{"formula": "Mn2RuBr7", "sg": "C2/m, no. 12", "case": "double counting: following, kelvin: 600", "xc": "PBEsol+DMFT at 600 K, paramagnetic", "paramagnetic DMFT band gap [eV]": 0.6, "largest long-lived local moment of the paramagnet along a single axis from dynamical mean-field theory [μB]": 4.8, "largest instantaneous local magnetic moment along one axis from DMFT [μB]": 4.86}
{"formula": "CeGdSc2O6", "sg": "P2_1/m, no. 11", "xc": "r2SCAN+U", "remark": "the magnetic order is undecided", "magnetic moment [μ_B/atom]": 0.0}
{"formula": "V11Ga2Al3", "sg": "P-4m2, no. 115", "xc": "DFT (PBE)", "decomposition energy (negative if stable) [meV atom⁻¹]": 10, "cohesive energy [eV atom⁻¹]": 4.85, "DOS at the Fermi level [per eV per atom]": 1.23}
{"formula": "NaHfF5", "sg": "Fmm2, no. 42", "xc": "hybrid DFT (HSE06)", "magnetic moment [μ_B/atom]": 0.0}
{"formula": "NdRu2P2", "sg": "I4/mmm, no. 139", "xc": "DFT (r2SCAN)", "mean atomic volume [Å³/atom]": 17}
{"formula": "VMo2B6", "sg": "R-3m, no. 166", "xc": "DFT (r2SCAN)", "ρ [g/cm^3]": 6.56, "decomposition energy (negative if stable) [meV atom⁻¹]": 1, "cohesive energy [eV atom⁻¹]": 6.45, "DOS at the Fermi level [per eV per atom]": 0.31}
{"formula": "NaNbWO6", "sg": "R3, no. 146", "xc": "DFT (r2SCAN)", "computed minimum vertical gap between the valence and conduction bands [eV]": 4.27}
{"formula": "BiMnO3", "sg": "P2_1/c, no. 14", "xc": "r2SCAN+U", "mean atomic volume [Å³/atom]": 12}
{"formula": "W2HI2Br3", "sg": "C2/m, no. 12", "xc": "r2SCAN+U+rVV10", "magnetic moment [μ_B/atom]": 0.0}
{"formula": "LuAgSe2", "sg": "P2_12_12_1, no. 19", "xc": "DD-r2SCANH with spin-orbit coupling", "Eg^dir − Eg (DD-r2SCANH) [eV]": 0.00}
{"formula": "Tl2TiCl5", "sg": "P4/mmm", "xc": "r2SCAN+U+rVV10", "mean atomic volume [Å³/atom]": 29}
{"formula": "EuRh5InAs2", "sg": "P4/mmm, no. 123", "xc": "DFT (PBE)", "heat of formation [eV atom⁻¹]": -0.6}
{"formula": "LiMgAgC4", "sg": "Cm, no. 8", "xc": "DFT (r2SCAN)", "magnetic moment [μ_B/atom]": 0.0}
{"formula": "Tl2Pt3Se4", "sg": "P2/m, no. 10", "xc": "r2SCAN+rVV10", "bulk modulus [GPa]": 58}
{"formula": "LaZn5", "sg": "P6/mmm, no. 191", "xc": "DFT (PBE)", "shear modulus G [GPa]": 34.9, "modulus of elasticity [GPa]": 90}
{"formula": "CsSbSe3", "sg": "P-1, no. 2", "xc": "hybrid DFT (HSE06)", "computed electronic band gap [eV]": 1.6}